Computed values

According to transition-state theory on optB88-vdW//r2SCAN+rVV10, the reaction HfCp(OMe)3 → Hf(C5H5)(OMe)2* + OMe* (HfCp(OMe)3 = (cyclopentadienyl)trimethoxohafnium) at a full inhibitor layer of acetic acid (bound by AcOH → C2H3O2* + ½ H2; 7.6 per nm²), less one molecule per cell, on bare Ru(0001) surface (1.57 nm² surface unit cell, gas-phase pressure of 10 Pa) (remark: not checked against measurements; a product has no bond to the surface, and might desorb; an unconfirmed saddle; the inhibitors move aside, over an unknown barrier; the product can fall back, so it assumes a further step that takes 1 s; with estimated vibrations) has a log10 of the net rate per site in s⁻¹, ignoring competing reactions (150 °C) of -18.7, a log10 of the net rate per site in s⁻¹, ignoring competing reactions (250 °C) of -16.2 and a log10 of the net rate per site in s⁻¹, ignoring competing reactions (350 °C) of -14.6.
At the DFT (r2SCAN) level, boron replacing silicon (B_{Si}) in α-quartz silica [P3₂21] shows a Bader charge of the B atom (defect charge -1) of 2.49 e.
According to PBE0-D3(BJ), gaseous GaMe2(Me-amd) (Me-amd: N,N'-dimethylacetamidinato) has a dipole moment of 2.84 D, a HOMO energy of -5.93 eV, a theoretical HOMO-LUMO gap of 5.58 eV, a zero-point energy of 532.0 kJ/mol, a standard entropy at 298 K of 499 J/(mol K) and a harmonic wavenumber of the strongest infrared band of 1614 cm-1.
At the r2SCAN + T-matrix and Boltzmann transport level, Mo on B's site in BN [F-43m] (charge +1, 2 unpaired electrons, no free-carrier scattering, 1e20 defects/cm³) (remark: this method missed its lab check on dopants that give free carriers; the defect's scattering is probably a little low; leaves out scattering by the defect's spin or reorientation) shows a lattice thermal conductivity at 300 K (free paths limited by boundaries to 20 nm) of 56.1 W/(m K), a lattice thermal conductivity at 300 K (free paths limited by boundaries to 100 nm) of 136 W/(m K) and a lattice thermal conductivity at 300 K (free paths limited by boundaries to 1000 nm) of 227 W/(m K).